Calculated properties

Calculations on Sn on Os's site in OsAl (Pm-3m) with r2SCAN meta-GGA yield a q$_{Bader}$(Sn) of -0.35 e, a Sn magnetic moment of 0 μ_B, a relaxation volume of 8.2 Å3, a d$_{min}$(Sn-Al) of 2.77 Å and a d$_{min}$(Sn-Os) of 2.95 Å. With r2SCAN meta-GGA, we obtain for Sn migration by the interstitial mechanism in MoC (P-6m2) a Bader charge on Sn in the most stable configuration of 0.11 e, a m_Sn, lowest-energy state of 0 μ_B, a ground-state relaxation volume of 23.1 Å3, a d$_{min}$(Sn-Mo) in the lowest-energy configuration of 2.42 Å and a d$_{min}$(Sn-C) in the lowest-energy configuration of 2.86 Å. With r2SCAN meta-GGA, we obtain for Sn_i in amorphous Ir$_{45}$Ta$_{55}$ (relaxed from the largest voids, site-averaged) (remark: a learned potential made the glass) a Bader effective charge of Sn at its stable site, positive for electron loss of 0.04 e, a volume enclosed by the zero-flux surfaces around Sn at its equilibrium site of 17.8 Å3, a local magnetic moment of Sn in the relaxed position of 0 μ_B and a d$_{NN}$ of Sn at its relaxed site of 2.59 Å. Calculations on Sn on Si's site in Pd2Si (P-62m) (the lowest of the inequivalent sites) with r2SCAN meta-GGA yield a q$_{Bader}$(Sn) of 0.76 e, a Sn magnetic moment of 0 μ_B, a relaxation volume of 9.8 Å3 and a d$_{min}$(Sn-Pd) of 2.57 Å. With r²SCAN on r²SCAN+rVV10 geometries, we obtain for a Sn atom (in C8H26N4Sn; bonded to 4 N, and to Ge of the surface) of reacted Sn(NMe2)4 (turned into C8H26N4Sn (with H2 from the slab, on Ge)) on Si$_{0.5}$Ge$_{0.5}$(100) slab with one Si-bound OH and one Ge-bound H per dimer, alternating between the two sides of the row (surface concentration Γ = 0.82 nm⁻²) (remark: one random arrangement of the alloy; other products may be lower) an initial-state Bader charge of Sn (no core hole) of 1.59 e, a Bader charge of Sn with the core hole (hole charge included) of 1.69 e and a gain in QTAIM electron population of the adsorbate due to the core hole (exaggerates the charge transfer) of 0.48. Calculations on Sn on Ti's site in Ti3SiC2 (P63/mmc) (the lowest of the inequivalent sites) with r2SCAN meta-GGA yield a q$_{Bader}$(Sn) of 0.98 e, a Sn magnetic moment of 0 μ_B, a relaxation volume of 6.2 Å3, a d$_{min}$(Sn-C) of 2.32 Å and a d$_{min}$(Sn-Si) of 2.79 Å.